r2SCAN shifted to the HSE06 gap predicts that CrInO4F [C2/m] has a photon energy at which the direct absorption coefficient reaches 1 μm⁻¹ of 3.93 eV, a calculated absorption onset energy minus bandgap of 0.10 eV, a photon energy at which the direct absorption coefficient reaches 10 μm⁻¹ of 4.24 eV, a direct contribution to the absorption coefficient at 589 nm of 0.00 per μm and an ideal PCE at 0.5 μm absorber thickness (direct transitions only) of 0.1 %.

r2SCAN meta-GGA predicts that Rb2(NH3)2C2 [C2/m] has a K/G of 2.47, a longitudinal sound velocity v_L of 3.36 km s⁻¹, a v_t of 1.72 km s⁻¹, a Debye-averaged speed of sound of 1.93 km s⁻¹, a T_Debye of 248 K and a κ_min of 0.70 W/(m·K).

r2SCAN meta-GGA predicts that CaPdF5 [Immm] has a distance to the convex hull of 56 meV per atom, an E_coh of 4.12 eV per atom and a density ρ of 3.68 g cm⁻³.

r2SCAN+rVV10 predicts that the lanthanum gold arsenide La3Au2As4 [C2/m] has a barycentre of the filled part of the As 4s band referenced to the Fermi energy of -10.57 eV, a per-atom electron population of the occupied As(4p) states of 3.8 and a barycentre of the filled part of the As 4p band referenced to the Fermi energy of -2.44 eV.